Computed values

We ran LAK on r2SCAN geometries on an O atom (bonded to 3 In and 1 Zn; 3.10 Å from the defect) at interstitial H (charge -1; as a hydroxyl; nearest metals Ga at 2.7 Å, In at 2.8 Å, In at 2.8 Å, Zn at 2.9 Å and In at 2.9 Å) in amorphous InGaZnO4 (remark: such values missed their lab check; a learned potential made the glass; it may ionize in a larger cell; metals trap two of the electrons, and in HSE06 such forms are almost never as stable as charge +1) and found that its electric quadrupole coupling constant C_Q of the O-17 nucleus is -2.40 MHz.